First-principles data

Task: estimate the r2SCAN+D3(BJ) result for a neutral Cd self-interstitial (Cdᵢ) in ordered Mg₀.₂₅Cd₀.₅Hg₀.₂₅Te in I-42m (40-atom host supercell, chemical potentials taken from the elemental phases).
Answer: formation energy 1.96 eV

Task: estimate the r2SCAN+D3(BJ)-ATM result for the neutral P vacancy (V_{P}) (site 4 of 7) in Al₅GaInP₇ in R3m (cell size N_atoms = 42).
Answer: largest spin moment on one atom 0.104 μB

Task: estimate the r2SCAN+D3(BJ) result for ordered Sr₀.₈Ca₀.₂O(001) surface in I4/m (d_slab = 10.1 Å).
Answer: computed band gap 2.97 eV

Task: estimate the DFT-HSE06 result for N substituting for O in In6O in R-3m (1 in 4).
Answer: density of states within about 0.4 eV of the Fermi level 0.301 states/eV per atom

Q: What does PET-OMat-S (machine-learned potential) give for Cr₆ZrGe₆ in P6/mmm?
A: The volume is 14.1 Å³/atom.

Q: What does DFT-PBEsol give for Ga₂PtBa(11-20) surface in R-3m (d_slab = 8.6 Å)?
A: The density of states within about 0.2 eV of the Fermi level is 0.848 states/eV per atom.

Q: What does N12 give for a neutral Ba vacancy in BaSrGe2 in Pmc21 (32-atom cell)?
A: The density of states within about 0.4 eV of the Fermi level is 0.491 states/eV per atom.

Q: What does HSE12s give for a sheet of Zr3TiTe8 in R-3m (3 layers)?
A: The work function is 4.99 eV.

Task: estimate the MS-PBEl result for the neutral In vacancy (V_{In}) in Bi₂InSr in P4/mmm (32-atom host supercell, chemical potentials taken from the elemental phases) (remark: doubtful: it includes the strain energy of another functional's geometry).
Answer: formation energy 0.36 eV

Task: estimate the DFT-HSE06 result for Rb₂Sb₂Al₂O₇ in P-3m1.
Answer: computed widest gap near the Fermi level 4.664 eV and computed gap between filled and empty levels 4.664 eV

Q: What does DFT-HSE06 give for a neutral C vacancy (next to 6 Ta) in Ta5W2VC8 in Cm (48-atom cell, from the pure elements) (remark: doubtful: it includes the strain energy of another functional's geometry)?
A: The formation energy is 0.47 eV.

Task: estimate the DFT-HSE06 result for ZnNi₂SrF₈(100) surface in Cmmm (d_slab = 10.2 Å).
Answer: ionization energy 9.04 eV

Task: estimate the DFT-r2SCAN result for Cu₂IrMg₄(0001) surface in R-3m (d_slab = 7.0 Å).
Answer: work function 3.30 eV

Task: estimate the PET-OMat-S (machine-learned potential) result for Sn₂SrCs₂S₄ in C2/m.
Answer: lowest optical phonon at the zone centre (negative if imaginary) 15.87 cm⁻¹

Task: estimate the DFT-r2SCAN result for the neutral Mo vacancy (V_{Mo}) in MoHfO₄ in Cmmm (cell size N_atoms = 24).
Answer: mean outward shift of the defect site's first shell of neighbours 0.240 Å and largest shift of a host atom 0.374 Å

Task: estimate the optB88-vdW result for Ga₂Ru in Fddd (remark: doubtful: the gap is so narrow that the bands may be crossed or inverted).
Answer: computed band gap 0.09 eV
In the lab, it shows a band gap of 0.42 eV.